Calculated properties

## MgO [Fm$\bar{3}$m, cubic], V$_{\mathrm{O}}$, charge: +1 e, spin state: S = 1/2, approximate point group: m-3m (O$_h$)
r2SCAN on HSE06 geometries results
net unpaired spin on all magnesium atoms combined: 0.74 electrons
net unpaired spin on all oxygen atoms combined: 0.26 electrons